First-principles data

O vacancy with added 2 H near the interface of HfO2/SiO2 on Si0.75Ge0.25(001) strained to Si, within the amorphous SiO2 network, 0.1 Å beyond interface 1, where the upper (001) surface of Si0.75Ge0.25 joins it; HSE (remark: one site in one model; shallow levels aren't counted); stable charge across the gap of Si0.75Ge0.25: 0.00 e